According to PBEsol, harmonic, PrCd3 in Fm-3m has a lowest Γ-point optical phonon frequency (PBEsol, negative if imaginary) of 91 cm^-1, a PBEsol maximum zone-center phonon frequency without the nonanalytic term of 142 cm^-1, a minimum phonon wavenumber over wave vectors that double the unit cell (DFT-PBEsol, negative when imaginary) of 38 cm^-1, an ω of the most unstable phonon (PBEsol, imaginary given as negative, 0 if none) of 0 cm^-1, a highest phonon frequency calculated with PBEsol of 156 cm^-1 and a centroid of the PBEsol phonon density of states of 93 cm^-1. According to PBEsol, harmonic, RhIrAl2 in Fm-3m has a lowest Γ-point optical phonon frequency (PBEsol, negative if imaginary) of 183 cm^-1, a PBEsol maximum zone-center phonon frequency without the nonanalytic term of 342 cm^-1, a minimum phonon wavenumber over wave vectors that double the unit cell (DFT-PBEsol, negative when imaginary) of 116 cm^-1, a most negative phonon frequency (PBEsol, 0 if no imaginary modes) of 0 cm^-1, a highest phonon frequency calculated with PBEsol of 416 cm^-1 and a centroid of the PBEsol phonon density of states of 232 cm^-1. At the PBEsol, harmonic level, MgIn in Pm-3m shows a lowest Γ-point optical phonon frequency (PBEsol, negative if imaginary) of 173 cm^-1, a PBEsol maximum zone-center phonon frequency without the nonanalytic term of 173 cm^-1, a minimum phonon wavenumber over wave vectors that double the unit cell (DFT-PBEsol, negative when imaginary) of -23 cm^-1, an ω of the most unstable phonon (PBEsol, imaginary given as negative, 0 if none) of -23 cm^-1 and a highest phonon frequency calculated with PBEsol of 202 cm^-1. According to PBEsol, harmonic, La2Al in P6_3/mmc has a lowest Γ-point optical phonon frequency (PBEsol, negative if imaginary) of 45 cm^-1, a PBEsol maximum zone-center phonon frequency without the nonanalytic term of 228 cm^-1, a minimum phonon wavenumber over wave vectors that double the unit cell (DFT-PBEsol, negative when imaginary) of -44 cm^-1, a most negative phonon frequency (PBEsol, 0 if no imaginary modes) of -44 cm^-1 and a highest phonon frequency calculated with PBEsol of 231 cm^-1. According to PBEsol, harmonic, PrAu2In in Fm-3m has a lowest Γ-point optical phonon frequency (PBEsol, negative if imaginary) of 67 cm^-1, a PBEsol maximum zone-center phonon frequency without the nonanalytic term of 128 cm^-1, a minimum phonon wavenumber over wave vectors that double the unit cell (DFT-PBEsol, negative when imaginary) of -8 cm^-1, an ω of the most unstable phonon (PBEsol, imaginary given as negative, 0 if none) of -8 cm^-1 and a highest phonon frequency calculated with PBEsol of 144 cm^-1. At the PBEsol, harmonic level, LiNi4O5 in I4/m shows a lowest Γ-point optical phonon frequency (PBEsol, negative if imaginary) of 128 cm^-1, a PBEsol maximum zone-center phonon frequency without the nonanalytic term of 486 cm^-1 and a highest phonon frequency calculated with PBEsol of 494 cm^-1. At the PBEsol, harmonic level, ZnSnAs2 in P-4m2 (element: Sn) shows a lowest Γ-point optical phonon frequency (PBEsol, negative if imaginary) of 57 cm^-1, a PBEsol maximum zone-center phonon frequency without the nonanalytic term of 237 cm^-1, a minimum phonon wavenumber over wave vectors that double the unit cell (DFT-PBEsol, negative when imaginary) of 44 cm^-1, a most negative phonon frequency (PBEsol, 0 if no imaginary modes) of 0 cm^-1, a highest phonon frequency calculated with PBEsol of 244 cm^-1 and a centroid of the PBEsol phonon density of states of 154 cm^-1. According to PBEsol, harmonic, RbOH·H2O in Cmc2_1 has a lowest Γ-point optical phonon frequency (PBEsol, negative if imaginary) of 46 cm^-1, a PBEsol maximum zone-center phonon frequency without the nonanalytic term of 3521 cm^-1, a minimum phonon wavenumber over wave vectors that double the unit cell (DFT-PBEsol, negative when imaginary) of 34 cm^-1, a most negative phonon frequency (PBEsol, 0 if no imaginary modes) of 0 cm^-1, a highest phonon frequency calculated with PBEsol of 3522 cm^-1 and a centroid of the PBEsol phonon density of states of 912 cm^-1. According to PBEsol, harmonic, FrLaO2 in P6_3/mmc has a lowest Γ-point optical phonon frequency (PBEsol, negative if imaginary) of 31 cm^-1, a PBEsol maximum zone-center phonon frequency without the nonanalytic term of 416 cm^-1, a minimum phonon wavenumber over wave vectors that double the unit cell (DFT-PBEsol, negative when imaginary) of 16 cm^-1, a most negative phonon frequency (PBEsol, 0 if no imaginary modes) of 0 cm^-1, a highest phonon frequency calculated with PBEsol of 446 cm^-1 and a centroid of the PBEsol phonon density of states of 183 cm^-1. At the PBEsol, harmonic level, RbAc2CuSeS3 in Cmcm (element: Cu) shows a lowest Γ-point optical phonon frequency (PBEsol, negative if imaginary) of 29 cm^-1, a PBEsol maximum zone-center phonon frequency without the nonanalytic term of 324 cm^-1, a minimum phonon wavenumber over wave vectors that double the unit cell (DFT-PBEsol, negative when imaginary) of 19 cm^-1, a most negative phonon frequency (PBEsol, 0 if no imaginary modes) of 0 cm^-1, a highest phonon frequency calculated with PBEsol of 330 cm^-1 and a centroid of the PBEsol phonon density of states of 135 cm^-1. At the PBEsol, harmonic level, BeZnSn2Sb4 in I-4 shows a lowest Γ-point optical phonon frequency (PBEsol, negative if imaginary) of 49 cm^-1, a PBEsol maximum zone-center phonon frequency without the nonanalytic term of 477 cm^-1, a minimum phonon wavenumber over wave vectors that double the unit cell (DFT-PBEsol, negative when imaginary) of 37 cm^-1, a most negative phonon frequency (PBEsol, 0 if no imaginary modes) of 0 cm^-1, a top of the phonon spectrum calculated with PBEsol of 481 cm^-1 and a centroid of the PBEsol phonon density of states of 162 cm^-1. At the PBEsol, harmonic level, BaAg2GeS4 in I-42m (element: Ag) shows a lowest Γ-point optical phonon frequency (PBEsol, negative if imaginary) of -14 cm^-1, a PBEsol maximum zone-center phonon frequency without the nonanalytic term of 386 cm^-1, a minimum phonon wavenumber over wave vectors that double the unit cell (DFT-PBEsol, negative when imaginary) of 21 cm^-1, a most negative phonon frequency (PBEsol, 0 if no imaginary modes) of -14 cm^-1 and a highest phonon frequency calculated with PBEsol of 402 cm^-1.